Computed values

| Crystal | Symmetry | Functional | Remark | top zone-centre optical mode [cm⁻¹] |
|---|---|---|---|---|
| In2TeS | Pmn21 | r²SCAN | doubtful: it relaxed to a cell whose proportions differ from the given one's by over 8%; without LO-TO splitting | 308 |
| Mg3La4Ge | P4/mmm, no. 123 | PET-MAD-S 1.6 (machine-learned potential) | without LO-TO splitting | 194 |
| Y3PtPd2Sn3 | P-62m, no. 189 | PET-MAD-S 1.6 (machine-learned potential) | without LO-TO splitting | 175 |
| ScZr2N3 | P-3m1 | PBEsol | without LO-TO splitting | 542 |
| TlHClBr | Cm, no. 8 | PET-OMAD-S (machine-learned potential) | without LO-TO splitting | 1557 |
| Co3Pt2Al | P4/mmm, no. 123 | MACE-MPA-0 (machine-learned potential) | without LO-TO splitting | 237 |
| Zr3N2 | R3m, no. 160 | PET-OMat-S (machine-learned potential) | without LO-TO splitting | 478 |
| YCo2Ga2 | P4/nmm | PBEsol | without LO-TO splitting | 289 |
| Co4NiCu | P3m1, no. 156 | MACE-MPA-0 (machine-learned potential) | without LO-TO splitting | 256 |
| KHI2 | I4/mcm | PBEsol | without LO-TO splitting | 942 |
| Mg3Au2Ag2 | R-3m, no. 166 | EAM (force field) | without LO-TO splitting | 313 |
| MgYAuCu | F-43m, no. 216 | SevenNet-0 (machine-learned potential) | without LO-TO splitting | 199 |
| Hf2RuAl3 | P6_3/mmc, no. 194 | PBEsol | without LO-TO splitting | 498 |
| NiGa2Al | Cmcm, no. 63 | PET-OMat-S (machine-learned potential) | without LO-TO splitting | 284 |
| InGa4NAs4 | Cm, no. 8 | PET-OMAD-S (machine-learned potential) | without LO-TO splitting | 538 |
| ScTi3In3 | P63/m | PBEsol | without LO-TO splitting | 249 |